We ran r2SCAN meta-GGA on FeRh₆Zn₅ [Immm, orthorhombic] and found that its maximum spin moment within an atomic sphere is 3.43 μB.
We ran r2SCAN+U on V₃O₂F₆ [P1̄, triclinic] and found that its maximum spin moment within an atomic sphere is 1.49 μB.
We ran r2SCAN meta-GGA on V5CrGe2 [P-4m2] and found that its maximum spin moment within an atomic sphere is 1.50 μB.
We ran r2SCAN+U on MgMn₄O₈ [P1̄, triclinic] and found that its maximum spin moment within an atomic sphere is 3.30 μB.
When Rh₂CrGa [P4/mmm, tetragonal] is calculated with r2SCAN meta-GGA, the maximum spin moment within an atomic sphere is 3.11 μB.
When Cu(SO₄)₂ [C2/m, monoclinic] is calculated with r2SCAN+rVV10, the maximum spin moment within an atomic sphere is 0.36 μB.
When YCr2Si2C [P4/mmm] is calculated with r2SCAN meta-GGA, the maximum spin moment within an atomic sphere is 1.35 μB and the energy difference E_non-AM − EAM between the most stable non-altermagnetic and altermagnetic orders is -186 meV per magnetic atom.
When Pb₂MnCl₆ [P4₂/mnm, tetragonal] is calculated with r2SCAN+U+rVV10, the maximum spin moment within an atomic sphere is 4.50 μB and the energy difference E_non-AM − EAM between the most stable non-altermagnetic and altermagnetic orders is -0.6 meV per magnetic atom.
When CsCdVCl₆ [C2, monoclinic] is calculated with r2SCAN+U+rVV10, the maximum spin moment within an atomic sphere is 1.75 μB.
When VFeCo₄Ga₂ [R3̄m, rhombohedral] is calculated with r2SCAN meta-GGA, the maximum spin moment within an atomic sphere is 3.08 μB.
We ran r2SCAN meta-GGA on Cs2RuTe3O12 [R-3m] and found that its maximum spin moment within an atomic sphere is 1.14 μB.
We ran r2SCAN+U on Ba₂YFeO₅ [Cmc2₁, orthorhombic] and found that its maximum spin moment within an atomic sphere is 3.66 μB and its energy difference E_non-AM − EAM between the most stable non-altermagnetic and altermagnetic orders is -82 meV per magnetic atom.
We ran r2SCAN meta-GGA on CrRh₆Ga₅ [Cmmm, orthorhombic] and found that its maximum spin moment within an atomic sphere is 3.17 μB.
We ran r2SCAN meta-GGA on Fe₂IrCu [Cmmm, orthorhombic] and found that its maximum spin moment within an atomic sphere is 3.14 μB and its energy difference E_non-AM − EAM between the most stable non-altermagnetic and altermagnetic orders is -261 meV per magnetic atom.
When Cs2MnSe2 [Ibam] is calculated with r2SCAN+rVV10, the maximum spin moment within an atomic sphere is 4.21 μB.
When MgV₂Rh₃ [P4/mmm, tetragonal] is calculated with r2SCAN meta-GGA, the maximum spin moment within an atomic sphere is 1.01 μB.
When Ba₄Y₂Cu₅FeO₁₄ [Cmmm, orthorhombic] is calculated with r2SCAN+U, the maximum spin moment within an atomic sphere is 2.67 μB.
When Sr2MnPt3Ga4 [P-4m2] is calculated with r2SCAN meta-GGA, the maximum spin moment within an atomic sphere is 3.87 μB.
When K₃CuF₆ [P2₁/c, monoclinic] is calculated with r2SCAN meta-GGA, the maximum spin moment within an atomic sphere is 1.22 μB and the energy difference E_non-AM − EAM between the most stable non-altermagnetic and altermagnetic orders is -0.6 meV per magnetic atom.
We ran r2SCAN meta-GGA on Y2CoIn8 [P4/mmm] and found that its maximum spin moment within an atomic sphere is 0.53 μB.
When SrCuAs2O7 [P21/c] is calculated with r2SCAN+U, the maximum spin moment within an atomic sphere is 0.73 μB and the energy difference E_non-AM − EAM between the most stable non-altermagnetic and altermagnetic orders is -0.2 meV per magnetic atom.
We ran r2SCAN meta-GGA on Sc₃Fe₂Si₃ [Cmcm, orthorhombic] and found that its maximum spin moment within an atomic sphere is 1.81 μB and its energy difference E_non-AM − EAM between the most stable non-altermagnetic and altermagnetic orders is -33 meV per magnetic atom.
We ran r2SCAN+U on CuMg₁₄CoO₁₆ [Pmmm, orthorhombic] and found that its maximum spin moment within an atomic sphere is 2.55 μB.
When VGa [P4/mmm, tetragonal] is calculated with r2SCAN meta-GGA, the maximum spin moment within an atomic sphere is 1.75 μB.
We ran r2SCAN+U+rVV10 on InCrBr₃ [P2₁/c, monoclinic] and found that its maximum spin moment within an atomic sphere is 3.55 μB and its energy difference E_non-AM − EAM between the most stable non-altermagnetic and altermagnetic orders is -2.0 meV per magnetic atom.
When ZrW2Mn9 [R-3m] is calculated with r2SCAN meta-GGA, the maximum spin moment within an atomic sphere is 3.11 μB.
When Li₈Co₅Fe₃O₁₆ [P2/m, monoclinic] is calculated with r2SCAN+U, the maximum spin moment within an atomic sphere is 3.99 μB.
When BaMn2AsN2 [P-1] is calculated with r2SCAN meta-GGA, the maximum spin moment within an atomic sphere is 1.93 μB and the energy difference E_non-AM − EAM between the most stable non-altermagnetic and altermagnetic orders is -242 meV per magnetic atom.
We ran r2SCAN meta-GGA on V2RuPt [C2/m] and found that its maximum spin moment within an atomic sphere is 0.38 μB.
We ran r2SCAN meta-GGA on Hf2TiGa2 [P4/mbm] and found that its maximum spin moment within an atomic sphere is 1.22 μB and its energy difference E_non-AM − EAM between the most stable non-altermagnetic and altermagnetic orders is -103 meV per magnetic atom.
We ran r2SCAN+U+rVV10 on Tl₃CaMn₂Cl₉ [P3̄m1, trigonal] and found that its maximum spin moment within an atomic sphere is 4.43 μB.
When Y₂Co₂Zn₃ [C2/m, monoclinic] is calculated with r2SCAN meta-GGA, the maximum spin moment within an atomic sphere is 1.40 μB.